{"compound": "hexagonal Sc₃AlO", "space_group": "No. 194", "method": "HSE06 hybrid DFT", "atomic volume [Å³ per atom]": 17.1}
{"compound": "orthorhombic TiPd₂", "space_group": "No. 71", "method": "LAK", "remark": "doubtful: it includes the strain energy of another functional's geometry", "formation energy [eV atom⁻¹]": -0.53}